First-principles data

PBE0-D3(BJ) run on gas-phase reaction ZrH4 → ZrH3 + H finished: interatomic distance from zirconium to the hydrogen atom of the leaving ligand in the reactant = 1.843 angstrom, total Wiberg-Mayer bond order to the leaving ligand = 0.91, compliance-based force constant of the bond that breaks = 167 N/m, atoms-in-molecules (AIM) charge on the leaving ligand in the reactant = -0.55 e, bond snapping energy (electronic, unrelaxed fragments) = 309 kJ/mol